Calculations on the reaction O-H* + GeH4 → O-GeH3* + H2 (first ligand exchange) on α-cristobalite SiO2(101) with 4.9 single silanols per nm² (1.63 nm² cell) with r²SCAN+rVV10 (remark: this method missed its lab check on barriers) yield an activation energy from the adsorbed state of 2.01 eV, a barrier height measured from the separated reactants of 1.78 eV, a transition-state energy relative to the adsorbed products of 2.05 eV and an overall barrier height including desorption, max(Ej − Ei) over all states i and later states j of 2.01 eV.